[DFT (LDA)] trigonal Na2IrF6 (sodium hexafluoroiridate(IV)) (P-31m), neutral F vacancy, 27 atoms/cell: total magnetic moment per cell = 2 μ_B, maximum site-projected spin moment = 0.596 μ_B